Simulation summary

As replacing Mg in ZnMgSe2 (#115) (atomically ordered alloy) was studied in DD-RSH-CAM, where its shortest As–Se separation, defect charge -1 equals 2.53 Å and its distance of the As atom from the lattice site, charge -1 equals 0.90 Å.